Computed values

orthorhombic PtGeS (Pca21) was studied in DD-r2SCANH with spin-orbit coupling, where its calculated band gap equals 1.4 eV.

half-Heusler ScPtSb was studied in r2SCANh, where its calculated band gap equals 1.1 eV.